r²SCAN with spin-orbit coupling run on AgInTe2 [Pmc2_1] finished: spin splitting at the valence edge in r2SCAN = 1 meV, Rashba coefficient of the valence edge in r2SCAN = 0.29 eV Å, share of the valence edge's spins on one axis in r2SCAN = 99 %, overall share of the valence edge's spins on one axis in r2SCAN = 97 %, spin splitting at the conduction edge in r2SCAN = 1 meV
r²SCAN+rVV10 run on TlZnScTe3 [R3m] finished: net moment = 0.00 μB per atom
r2SCAN run on Sr2Ge5S12 [P1] finished: net moment = 0.00 μB per atom
r2SCAN run on Bi3(BF4)2F7 [P-42m] finished: share of Bi s in the valence edge = 30 %
HSEsol run on defect chalcopyrite ZnGa2S4 finished: volume = 20.4 Å³ per atom
HSE06 run on YAs [F-43m] finished: energy of formation = -1.21 eV per atom [experiment: YAs (NaCl structure, Fm-3m): formation enthalpy -77.4 kcal/mol, or -1.68 eV/atom]
r2SCAN run on SrAu2(CN)4 [P4/mmm] finished: volume = 17.9 Å³ per atom
optB86b-vdW run on In2ZrI6 [I4/m] finished: energy of formation = -0.72 eV per atom
r²SCAN+D4 run on (C4H4N2)(I2) [P-1] finished: volume = 17.0 Å³ per atom
r2SCAN run on Mn3Rh5Sb2 [R-3m] finished: computed band gap = 0.00 eV
r2SCAN run on Si2O(SO4)3 [P6322] finished: net moment = 0.00 μB per atom
r2SCAN run on ReN2 [P2_1/c] finished: density = 13.26 g/cm³, states at Fermi level = 0.032 per eV per atom
r2SCAN run on SrB2O3F2 [P31m] finished: density = 4.12 g/cm³, energy above competing phases = 16 meV/atom, cohesive energy = 6.24 eV/atom
r2SCAN run on Sr2CaIr3 [P63/mmc] finished: energy of formation = -0.20 eV per atom
r2SCAN run on Th3Co2Ge7 [Cmmm] finished: density = 9.50 g/cm³, energy above competing phases = 1 meV/atom, cohesive energy = 5.13 eV/atom, states at Fermi level = 0.30 per eV per atom
PBEsol+DMFT at 600 K, paramagnetic run on pyrolusite (MnO2), double counting: following, kelvin: 600 finished: gap of the paramagnet by DMFT = 1.6 eV, paramagnet's largest lasting local moment along one axis by DMFT = 2.9 μB, largest instantaneous local moment along one axis by DMFT = 3.12 μB [experiment: MnO2 (pyrolusite, P42/mnm): band gap 0.25 eV]
r²SCAN+U run on AlMo3O6 [R-3] finished: net moment = 0.00 μB per atom
r2SCAN run on Ca3(CN2)Te2 [C2/m] finished: computed least direct gap = 2.73 eV
PBE run on LiCu3ZrS4 [P-43m] finished: net moment = 0.00 μB per atom
r²SCAN+U run on Rb4Ni3PtF12 [P4/mmm] finished: energy of formation = -2.43 eV per atom
r²SCAN+rVV10 run on Cu3PS4 [Pmn2_1] finished: density = 4.29 g/cm³, energy above competing phases = -70 meV/atom, cohesive energy = 3.91 eV/atom
r2SCAN run on Ca6NiHg3 [Immm] finished: density = 5.20 g/cm³, energy above competing phases = 52 meV/atom, cohesive energy = 2.22 eV/atom, states at Fermi level = 0.70 per eV per atom
r2SCAN run on Nb2Mo2O11 [C2/m] finished: density = 4.36 g/cm³, energy above competing phases = 32 meV/atom, cohesive energy = 6.12 eV/atom
r2SCAN run on Ba2Rh2Ir2B [Imm2] finished: bulk modulus = 113 GPa